Simulation summary

Calculations on an O atom (neighbours Ga at 1.87 Å (which has 4 O), Ga at 1.88 Å (4 O), Ga at 1.91 Å (4 O)) in amorphous indium gallium oxide with an atomic In:Ga ratio of 1:2 (defect-free quenched configuration #5) with DFT-r2SCAN (remark: not checked against measurements; a learned potential made the glass) yield an initial-state chemical shift of the O 1s binding energy from its mean in the defect-free film of 0.37 eV.

With HSE06 on r2SCAN geometries, we obtain for a Zn atom (bonded to 4 O; 2.29 Å from the defect) at interstitial H (charge -1; as H on metal; nearest metals In at 1.9 Å, In at 1.9 Å, Zn at 2.3 Å, In at 2.7 Å and Ga at 3.3 Å) in a-In–Ga–Zn–O with cation ratio In:Ga:Zn = 3:2:1 (remark: such values missed their lab check; a learned potential made the glass; usually not the lowest form at this charge; the sign means little, as η is near 1) a nuclear quadrupole coupling constant C_Q of ⁶⁷Zn of -26.2 MHz.

Calculations on the elementary step hfac* + H2O* → H(hfac)* + OH* over Rh(100) (Hhfac: hexafluoroacetylacetone (enol), hfac: hexafluoroacetylacetonate) with harmonic transition-state theory on r2SCAN+rVV10//rev-vdW-DF2 (remark: the same calculation in rev-vdW-DF2 missed its lab check on barriers) yield a log₁₀(k_−1/s⁻¹), reverse step, per site with θ = 1 for each reacting adsorbate, T = 300 °C of 9.6.

With DFT-r2SCAN, we obtain for a Sn dopant on a Mg site (Sn_Mg) in magnesium zinc oxide (MgZnO2) (Pmc2_1) (alloy with ordered site occupancies) a Sn–O nearest-neighbour bond length for charge 0 of 2.13 Å and an off-center distance of the Sn dopant, charge state 0 of 0.15 Å.

Calculations on the recoil ejection of SiI from the surface of Si(111), with one H on each top Si atom, then modified (H replaced by I: 2.6 per nm²) (kick along the outward normal to the group SiI as a whole, which has 3 Si-Si bonds to the surface and whose Si lies 2.48 Å below the highest atom, 1.15 nm² cell at 0 K, one trajectory after a recoil of 29.13 eV, the departing fragment being the kicked atoms with any ligands that hung on them, less any that have broken away) with r2SCAN molecular dynamics yield a retarding force on the leaving fragment at 65.32 fs of 1.75 eV/Å.

Calculations on N(CH3)2-precovered Mo(110) (4.5 N(CH3)2 per nm²) with adsorbed HCOO (A = 1.12 nm²) with rev-vdW-DF2 (remark: the layer rearranges into a higher form than its reference, and a lower one may exist; an adsorbed state may be short-lived) yield a nearest-neighbour O_ads–Mo_surf distance of 2.10 Å, a nearest-neighbour C_ads–Mo_surf distance of 2.29 Å, a r_max(O–C), adsorbate-internal bonds of 1.42 Å and a d_C–H of the adsorbed species of 1.10 Å.

Calculations on one impact of a neutral 25 eV Kr atom on reconstructed amorphous SiO2 with F (perpendicular incidence, target point 0.1 Å from the highest Si, line 0.89 Å from F lying 0.8 Å above the top and 0.10 Å from Si lying 0.4 Å below the top, substrate at 0 K, depth zero at the host's highest atom and negative above it) with r2SCAN molecular dynamics (remark: the total energy wasn't well conserved; one trajectory, not a mean; a learned potential made the glass) yield a potential energy gain after 347.7 fs of 11.49 eV and a potential energy gain after 431.7 fs of 10.04 eV.

Calculations on a Zn atom (bonded to 5 O at 1.93 to 2.23 Å) in a-In–Ga–Zn–O with cation ratio In:Ga:Zn = 1:3:2 (defect-free quenched configuration #6) with r2SCAN with semicore states (remark: such values missed their lab check; a learned potential made the glass) yield a nuclear quadrupole coupling constant C_Q of ⁶⁷Zn of -22.6 MHz.